Formula & Case & Method & Remark & Result \\
\hline
pristine β-Si$_{3}$N$_{4}$(0001) & C atom (in C5H7O2; bonded to O and 2 C, and to N of the surface; one of 2 alike) of reacted acetylacetone (enol) (split into C5H7O2 (on N and Si) and H (on N)), at a coverage of 0.67/nm² & HSE06 ΔSCF on r2SCAN+rVV10 geometries & not checked against measurements; the surface is metastable, as it has a lower form; other products may be lower & core-level C 1s binding-energy shift (relative to C bonded to O and 2 C in gaseous Hacac, 1.25, 1.43 and 1.50 Å from its heavy neighbours) 0.17 eV \\
hydroxylated (0001) surface of α-Al$_{2}$O$_{3}$ with a bridging OH density of 15.3 nm⁻² & C atom (in C2H7OSi; bonded to 3 H and Si; one of 2 alike) of the adsorbed product of the step O-SiMe2(NMe2)* + H2O → O-SiMe2(OH)* + HNMe2 (earlier: SiMe2(NMe2)2 binds at O-H and loses NMe2 as HNMe2), at a coverage of 0.73/nm² & HSE06 ΔSCF on r2SCAN+rVV10 geometries & not checked against measurements; the product may have lower forms & core-level C 1s binding-energy shift (relative to C bonded to 3 H and Si in gaseous SiMe2(NMe2)2) -1.14 eV \\